{"compound": "Na3LiScNbN4", "space_group": "Pm", "method": "DFT-PBEsol", "average nearest-neighbor distance around Li (CN = 7) [angstrom]": 2.512, "average nearest-neighbor distance around Na (CN = 7) [angstrom]": 2.822}